{"formula": "monoclinic Br1 Ce1 Cl4 Na1", "sg": "C2/m", "xc": "r2SCAN+rVV10", "formation energy per atom [eV atom⁻¹]": -2.09}
{"formula": "ScAlB3", "sg": "Cmcm", "xc": "DFT (r2SCAN)", "formation energy per atom [eV atom⁻¹]": -0.59}
{"formula": "Li4RaAs2", "sg": "R-3m", "xc": "DFT (r2SCAN)", "formation energy per atom [eV atom⁻¹]": -0.94}
{"formula": "tetragonal Ca1 Ni2 Ti1", "sg": "P4/mmm", "xc": "DFT (r2SCAN)", "formation energy per atom [eV atom⁻¹]": -0.20}
{"formula": "monoclinic Br4 Cs1 Mn1 Na1", "sg": "P21/m", "xc": "r2SCAN+U+rVV10", "formation energy per atom [eV atom⁻¹]": -1.61}
{"formula": "orthorhombic Ni5 Zr3", "sg": "Cmcm", "xc": "DFT (r2SCAN)", "formation energy per atom [eV atom⁻¹]": -0.41}
{"formula": "orthorhombic Ge4 Pd4 Sr3", "sg": "Immm", "xc": "DFT (r2SCAN)", "formation energy per atom [eV atom⁻¹]": -0.77}
{"formula": "monoclinic Ge1 Te3 Tl1 V1", "sg": "P21/m", "xc": "r2SCAN+rVV10", "formation energy per atom [eV atom⁻¹]": -0.33}
{"formula": "LiEuTbS3", "sg": "C2/m", "xc": "DFT (r2SCAN)", "formation energy per atom [eV atom⁻¹]": -2.23}
{"formula": "orthorhombic Ag5 In1", "sg": "Cmmm", "xc": "DFT (r2SCAN)", "formation energy per atom [eV atom⁻¹]": -0.03}
{"formula": "monoclinic Fe7 Mg2 O12", "sg": "C2/c", "xc": "r2SCAN+U", "formation energy per atom [eV atom⁻¹]": -1.96}
{"formula": "tetragonal Pd9 Ta2 Y1", "sg": "P4/mmm", "xc": "DFT (r2SCAN)", "formation energy per atom [eV atom⁻¹]": -0.55}
{"formula": "tetragonal Al5 Co2 Ti1", "sg": "I4/mmm", "xc": "DFT (r2SCAN)", "formation energy per atom [eV atom⁻¹]": -0.47}
{"formula": "trigonal Ga2 Ru3 Sc1", "sg": "P-3m1", "xc": "DFT (r2SCAN)", "formation energy per atom [eV atom⁻¹]": -0.49}
{"formula": "orthorhombic S1 Se1 U1", "sg": "Pnma", "xc": "DFT (r2SCAN)", "formation energy per atom [eV atom⁻¹]": -1.73}
{"formula": "tetragonal Ba1 Cu1 La2 S5", "sg": "I4/mcm", "xc": "DFT (r2SCAN)", "formation energy per atom [eV atom⁻¹]": -2.00}